Computed values

[r2SCAN] amorphous InGaZnO₄ quenched at 3 K/ps, In atom (neighbours O at 2.08, 2.12, 2.22 and 2.55 Å; H at 1.73 Å; nearest metal Zn at 3.09 Å; 1.73 Å from the defect) at an O vacancy holding two H (charge 0; as two H on metals; the missing O was bonded to 1 In, 1 Ga and 1 Zn; nearest metals Zn at 2.1 Å, In at 2.1 Å, Zn at 2.7 Å, Ga at 3.0 Å and Ga at 3.1 Å) (remark: not checked against measurements; a learned potential made the glass; with the core hole its sign may differ): initial-state contribution to the In 1s binding energy shift from the average over In atoms in the defect-free film = 0.14 eV, ΔEB(In 1s, initial state) with respect to the same site in the defect-free cell = -0.29 eV